TiIr2Cu (I4/mmm) was studied in HSE06 (remark: doubtful: it includes the strain energy of another functional's geometry), where its formation energy from the elements equals -0.53 eV atom⁻¹.
TiMo3S5Se3 (P3m1) was studied in optPBE-vdW, where its formation energy from the elements equals -0.80 eV atom⁻¹.
Within r2SCAN, LaLuNb2O8 (Cm) is found to have a formation energy from the elements of -3.34 eV atom⁻¹.
In2Ga3P3Se3 (Pmm2) was studied in PBEsol, where its formation energy from the elements equals -0.42 eV atom⁻¹.
Within MACE-MPA-0 (machine-learned potential), Sn4GeSe6 (C2/m) is found to have a formation energy from the elements of -0.37 eV atom⁻¹.
Within vdW-DF-cx, OsGaIn (I4mm) (remark: doubtful: it includes the strain energy of another functional's geometry) is found to have a formation energy from the elements of 0.19 eV atom⁻¹.
MnPd8 (I4/mmm) was studied in MACE-MPA-0 (machine-learned potential), where its formation energy from the elements equals -0.12 eV atom⁻¹.
Within PET-MAD-S 1.6 (machine-learned potential), BaInGa3 (I-4m2) is found to have a formation energy from the elements of -0.52 eV atom⁻¹.
Hg4SSeTe2 (P3m1) was studied in PBEsol, where its formation energy from the elements equals -0.14 eV atom⁻¹.
Within LDA, ScGe2InSe5 (P3m1) is found to have a formation energy from the elements of -0.72 eV atom⁻¹.
TiVRuC (P-3m1) was studied in optB86b-vdW, where its formation energy from the elements equals -0.52 eV atom⁻¹.
Within PBEsol, CsAgOsO4 (I-4) is found to have a formation energy from the elements of -0.91 eV atom⁻¹.
Within HSE06, Ba6S5Te (C2/m) (remark: doubtful: it includes the strain energy of another functional's geometry) is found to have a formation energy from the elements of -2.23 eV atom⁻¹.
Within r2SCAN+D3(BJ)-ATM, Ca2SnSe4 (Pbam) is found to have a formation energy from the elements of -1.49 eV atom⁻¹.
Within PBEsol, LiSnAs (P63mc) is found to have a formation energy from the elements of -0.23 eV atom⁻¹.
BaSrICl3 (R3m) was studied in HSE06, where its formation energy from the elements equals -2.54 eV atom⁻¹.
CdHfN2 (R-3m) was studied in SOGGA, where its formation energy from the elements equals -0.79 eV atom⁻¹.
Within SevenNet-0 (machine-learned potential), NaAlSe2O8 (C2/m) is found to have a formation energy from the elements of -1.35 eV atom⁻¹.
Within r2SCAN, InZnGa6 (P4/mmm) is found to have a formation energy from the elements of 0.14 eV atom⁻¹.
Be2CuAlS4 (I-42m) was studied in PET-MAD-S 1.6 (machine-learned potential), where its formation energy from the elements equals -1.10 eV atom⁻¹.
Within PBEsol, GaAl6P2As5 (R3m) is found to have a formation energy from the elements of -0.45 eV atom⁻¹.
ordered PdTe0.75Se1.25 (P3m1) was studied in LDA, where its formation energy from the elements equals -0.36 eV atom⁻¹.
Within PET-OMat-S (machine-learned potential), LiBC4As4 (P-43m) is found to have a formation energy from the elements of 1.05 eV atom⁻¹.
ordered In0.6Ga0.4P0.2As0.8 (Imm2) was studied in optPBE-vdW, where its formation energy from the elements equals -0.25 eV atom⁻¹.
Cd2Hg2SeTe3 (P3m1) was studied in PET-OMat-S (machine-learned potential), where its formation energy from the elements equals -0.31 eV atom⁻¹.
CdTl4Sb4Se (R3m) was studied in HSE06, where its formation energy from the elements equals -0.05 eV atom⁻¹.
GaAl2N3 (Imm2) was studied in r2SCAN+SOC, where its formation energy from the elements equals -1.29 eV atom⁻¹.
Within r2SCAN+D3(BJ)-ATM, YZrZn2 (Fm-3m) is found to have a formation energy from the elements of -0.28 eV atom⁻¹.
Within MACE-MPA-0 (machine-learned potential), PbCd2SSe2 (P3m1) is found to have a formation energy from the elements of -0.51 eV atom⁻¹.
Within PBEsol, ZrNi2Hg3 (P6/mmm) is found to have a formation energy from the elements of 0.17 eV atom⁻¹.
Within MACE-MPA-0 (machine-learned potential), ordered Cd0.375Hg0.625S0.75Se0.25 (P3m1) is found to have a formation energy from the elements of -0.33 eV atom⁻¹.
ordered CsNa1.5Li0.5Sb0.5As0.5 (Pm) was studied in PBEsol, where its formation energy from the elements equals -0.42 eV atom⁻¹.